Calculated properties

Calculations on HfZr3Sn2C2 in P3m1 with DFT (r2SCAN) yield a permittivity at 633 nm (ε1) of 3.9 and a permittivity at 633 nm (ε2) of 16.

Calculations on Y₂Hf₂O₅S₂ in I4/mmm, tetragonal with DFT (r2SCAN) yield an electron density of states mass of 1.0 m_e, an effective density of conduction states at 300 K of 2.6e+19 per cm³, a distance to the next conduction band of 0.19 eV, a hole mass of 0.83 m_e, a hole density of states mass of 2.6 m_e and an effective density of valence states at 300 K of 1e+20 per cm³.

With DFT (r2SCAN), we obtain for CoNiZnAl in P4mm, tetragonal a shear modulus of 88.6 GPa, a Young's modulus of 224 GPa, a Poisson ratio of 0.26, a density of 7.51 g/cm³, a hydrostatic bulk modulus of 158 GPa and a universal anisotropy index of 1.6.

With DFT (r2SCAN), we obtain for RbVO₂(SO₄) in P2₁2₁2₁, orthorhombic a volume of 15.0 Å³ per atom.

Calculations on GdInBr6 in C2 with r2SCAN+rVV10 shifted to the HSE06 gap yield a refractive index at long wavelengths of 1.95, an electronic permittivity of 3.79, a refractive index at 589 nm of 2.01, a birefringence at long wavelengths of 0.032, a birefringence at 589 nm of 0.040 and a Abbe number of 21.

Calculations on YSc₂Ru in Immm, orthorhombic with DFT (r2SCAN) yield a states at the Fermi level of 0.90 per eV per atom.

With r2SCAN shifted to the HSE06 gap, we obtain for Rb₇Au₃O₂ in I4/mmm, tetragonal a calculated onset above band gap of 0.09 eV, an onset of direct absorption at 10 per μm of 3.85 eV, a direct absorption at 589 nm of 6.7 per μm and an efficiency of an ideal solar cell 0.5 μm thick by direct absorption of 29.0 %.

Calculations on BaSnTe₃ in C2/m, monoclinic with r2SCAN+rVV10 yield a calculated least direct gap with spin-orbit coupling of 0.61 eV.